First-principles data

Compound, Space group, Case, Functional, Remark, Result
amorphous HfO₂ on single-layer MoS₂, -, O atom (bonded to 5 Hf at 2.10 to 2.71 Å; 4.4 Å from the defect's centre; 4.7 Å into the amorphous HfO2 from the interface) at an O vacancy (charge +2; 2.1 Å into the amorphous HfO2 from the interface) in a stack, PBEsol ΔSCF on HSE06+D3(BJ) geometries, atoms' shifts narrowly missed their lab check; one small model of the interface, O 1s chemical shift from the average binding energy in the bulk-like region of the amorphous HfO₂ in the absence of the defect 0.12 eV; O 1s initial-state shift with respect to the average binding energy in the interior of the amorphous HfO₂ without the defect 0.32 eV; screening contribution to the O 1s binding-energy shift with respect to the average inside the a-HfO₂ without the defect -0.20 eV
TiSi2, Fddd, Pt on Ti's site, r2SCAN, not checked against measurements, "Pt impurity formation energy, referenced to bulk Pt and bulk Ti 1.31 eV"
ligand-exchange pathway from SiCl₄ + SiH₂I₂ to SiCl₃I + SiH₂ClI in the gas phase, -, -, transition-state theory with Eckart tunneling on ωB97M-V//ωB97X-D3(BJ), not checked against measurements, "log₁₀ reaction probability per collision (100 °C, high-pressure limit) -31.2; log₁₀ reaction probability per collision (200 °C, high-pressure limit) -25.8; log₁₀ reaction probability per collision (300 °C, high-pressure limit) -22.2; log₁₀ reaction probability per collision (400 °C, high-pressure limit) -19.7"
gas-phase dissociative electron attachment e⁻ + AuMe(PMe3) → AuMe⁻ + PMe3, -, -, ωB97M-V//ωB97X-D3(BJ), not checked against measurements, thermodynamic threshold (T = 0 K) 1.43 eV
polar α-In₂Se₃-type monolayer Ga₂Se₃ covered with a monolayer of MoSe₂, -, "MoSe₂ (2×2) rotated 30° on the four-coordinate face of the polar monolayer (√3×√3), the latter strained to match and polarized toward the interface", HSE06 on r2SCAN+rVV10 geometries, not checked against measurements, "energy of the MoSe₂ valence-band top with respect to the polar layer's valence-band top -0.292 eV; valence band edge Ev of MoSe₂ referenced to the vacuum level beneath the polar layer -6.991 eV; conduction band discontinuity, Ec(MoSe₂) − Ec(polar layer) -0.237 eV; conduction-band minimum (CBM) energy of MoSe₂, with the vacuum level below the polar layer set to zero -5.062 eV"
isolated neutral Ne–Ta diatomic system, -, "lowest state found, referenced to the free atoms", scalar-relativistic Hartree-Fock, not checked against measurements, V(r = 0.6 Å) 580.3 eV; V(r = 0.7 Å) 328.5 eV
the gas-phase dissociation SnMe3(dmae)⁺ → SnMe2(dmae)⁺ + CH3, -, dmae: 2-dimethylaminoethoxo, ωB97M-V//ωB97X-D3(BJ), not checked against measurements, ΔE_diss(0 K) 0.57 eV
BF adsorbed on B-precovered Mo(321) with 23.4 B atoms per nm², -, supercell area of 1.11 nm², optB88-vdW//rev-vdW-DF2, the same calculation in rev-vdW-DF2 missed its lab check on clean surfaces; the layer has a lower arrangement that the search missed, "reaction energy to form it from the gases BH₃, HF and H₂ -2.41 eV; ΔΔE_ads vs. clean surface (positive = weaker binding) 0.29 eV"
reaction of aqueous HF₂⁻ with SiH(SiH₃)₂-Br (a cluster model of Si after halogen etching) that breaks the Si-Br bond, -, "3 additional explicit water molecules, 1 M etchant, associative mechanism", ωB97M-V/SMD//B3LYP-D4, this method missed its lab check, "free energy of activation ΔG_act (25 °C, max. rise from reactants or any prior minimum) 69.1 kJ mol⁻¹; log10 of the Eyring rate constant per bond (s⁻¹) at 25 °C and 1 M etchant 0.7; per-bond log_10(k_TST/L mol⁻¹ s⁻¹) at 25 °C in the dilute limit 4.1"
Al ad-cluster of 2 atoms on Ti(0001), -, "lowest-energy structure found, unreacted with the surface", PBEsol, the same calculation in r2SCAN+rVV10 missed its lab check; the program warned about an electronic state; the slab's magnetism may be an artefact, binding energy per atom relative to isolated adatoms (positive = bound) 0.13 eV; energy cost of splitting off one atom as an isolated adatom 0.27 eV; E/atom above the bulk metal -0.25 eV; Eb = (E_slab + n E_atom − E_cluster/slab)/n 4.06 eV
TiH(NH)F(ads) → TiH(NH)(ads) + F(ads) on TiN(100) with mixed N/Ti termination, -, -, optB88-vdW//rev-vdW-DF2, this method puts whole depositions too far uphill, "surface reaction energy ΔE, each adsorbate in its own cell 1.22 eV"
Si–N bond cleavage by F⁻ in the silicon nitride cluster model Si(NH₂)₂F-NHSiH₃ in aqueous solution, -, "second alternative to the lowest reaction path found, via an associative mechanism, 2 extra explicit waters, c(etchant) = 1 mol/L", PBE0-D3(BJ)/SMD//B3LYP-D4, this method missed its lab check; ωB97M-V's Si-N barriers are far below those from measured etch rates, "free energy of activation ΔG_act (25 °C, max. rise from reactants or any prior minimum) 77.7 kJ mol⁻¹"
"N replacing O, plus added H, near the interface of an amorphous Al₂O₃ layer on amorphous InGaZnO₄", -, "within non-crystalline InGaZnO₄, 2.5 Å from interface no. 1", HSE06, one site in one model; shallow levels aren't counted; the passivant doesn't stay bonded at the defect; includes a wider rearrangement of the stack, stable charge state at the a-InGaZnO₄ VBM 4 e; thermodynamically stable charge state for EF at the a-InGaZnO₄ CBM 0.00 e
"α-Al₂O₃ (surface orientation (0001), no adsorbates)", -, "ordered monolayer of the thiol C2H6S (R-SH → RS* + H*, R = ethyl, H* on a surface anion), packing density 2.56 molecules/nm², 1 per supercell", rev-vdW-DF2, this kind of calculation missed its lab check, "SAM thickness (uncoated surface's top atom to molecules' top atom, H atoms excluded) 3.2 Å"
alpha-quartz silicon(IV) oxide, P3₂21, "C–Ge complex (CO–GeSi), charge -2, C1 symmetry, local vibrational mode: the only one, in a phonon gap", PBEsol at r2SCAN's lattice, "its lab check passed, but had no case like this", mode frequency (harmonic) 958 1/cm
clean copper (111) surface, -, "reaction [C6H6N]* + Ru(EtCp)2 → EtCp* + [C6H6N]Ru(EtCp) (Ru(EtCp)2 = bis(ethylcyclopentadienyl)ruthenium) at a full inhibitor layer of aniline (bound by aniline → C6H6N* + ½ H2; 5.4 per nm²), surface cell area 1.48 nm²", optB88-vdW//r2SCAN+rVV10, "not checked against measurements; a surface atom is drawn up, over an unknown barrier; from a constrained structure, not a true saddle", "transition-state level, with the zero of energy at the separated reactants 2.23 eV; activation barrier from the adsorbed state 2.85 eV"
interstitial O at the Σ7 (321)[-111] symmetric tilt grain boundary in bcc W, -, "one O atom per 0.38 nm² of boundary, pulled along its normal at 0 K with the lateral lattice held, 60-site bicrystal 5.5 Å across at its narrowest with boundaries 13 Å apart, strain counted from the clean bicrystal's length, tension positive", RPBE, -, stress along the loading direction at 0% strain -6.8 GPa; stress along the loading direction at 3% strain 5.7 GPa; stress along the loading direction at 6% strain 15.8 GPa; stress along the loading direction at 9% strain 23.2 GPa; stress along the loading direction at 9.75% strain 24.4 GPa; stress along the loading direction at 10.5% strain 20.1 GPa
gas-phase reaction Ru(tmm)(CO)3 → Ru(CO)3 + tmm, -, tmm: trimethylenemethane, ωB97M-V//PBE0-D3(BJ), "not checked against measurements; a species has a lower, rearranged form", reaction enthalpy at 298 K 442.4 kJ mol⁻¹
aqueous cleavage of the Si-F bond of Si(OSiH3)3-F (a cluster model of fluorinated SiO2) by HO2⁻ (keeping its O-O bond), -, "3 additional explicit water molecules, 1 M etchant, associative mechanism", B3LYP-D4/C-PCM, this method missed its lab check, increase in Gibbs energy at 25 °C across the pair of points setting the barrier in ωB97M-V 26.8 kJ mol⁻¹
elemental silicon-I, -, "C–N complex (CSi–NSi), charge 0, spin 1/2, about C3v symmetry, nucleus: C with 3 Si at 1.90 Å, part of the defect and with the most spin", HSE06, sensitive to the k-mesh, net spin within the atom's Voronoi cell 0.568 electrons; PAW-sphere s spin population of the atom 0.019 electrons; spin-up minus spin-down p occupation in the atom's PAW sphere 0.280 electrons
rutile titanium(IV) oxide, P4₂/mnm, "Ag at the Ti position (AgTi), total spin moment of 1 μB in the 0 charge state and 0 μB in the -1 charge state, with a metastable structure in the 0 charge state", HSE06, the spin is unsure; depends on the cell's size; the host also self-traps holes; such energies were too low in their lab check, optical ionization energy (vertical) for hole detrapping from charge 0 1.61 eV
amorphous Al₂O₃ with an amorphous HfO₂ overlayer, -, O atom (bonded to 2 Hf at 1.93 to 1.94 Å with an angle of 154°; 5.7 Å from the defect's centre; 4.7 Å into the amorphous HfO2 from the interface) at an O vacancy (charge -1; spin moment 1 μB; 1.7 Å into the amorphous HfO2 from the interface) in a stack, r2SCAN ΔSCF on HSE06 geometries, atoms' shifts narrowly missed their lab check; one small model of the interface; the mean of any spin-split line; includes a wider rearrangement of the stack, O 1s chemical shift from the average binding energy in the bulk-like region of the amorphous HfO₂ in the absence of the defect -0.37 eV
reaction CH* → C* + H* on Al/Sc-terminated Al3Sc(111) precovered with 13.8 Al per nm², -, supercell area of 1.16 nm², RPBE//rev-vdW-DF2, -, "activation barrier relative to the adsorbed reactant 1.60 eV; transition-state energy relative to the separately adsorbed products 0.79 eV; TS energy shift, covered minus clean surface, gas-referenced -0.52 eV"
a-Ta₂O₅ (4.7 OH/nm²), -, "tetrakis(dimethylamido)hafnium adsorbed on a full inhibitor layer of bis(dimethylamino)dimethylsilane (bound by SiMe2(NMe2)2 + H* → SiC4H12N* + C2H7N; 3.1 per nm²), less one molecule per cell,, surface cell area 1.27 nm²", transition-state theory on ωB97M-V//r2SCAN+rVV10, not checked against measurements; one patch of a glass that a learned potential made; the slab has a lower form; with estimated vibrations, molecular desorption activation energy from the local Arrhenius slope at 250 °C 0.92 eV; log10 of the molecular desorption rate constant in s⁻¹ at 150 °C 8.1; log10 of the molecular desorption rate constant in s⁻¹ at 250 °C 10.2; log10 of the molecular desorption rate constant in s⁻¹ at 350 °C 11.6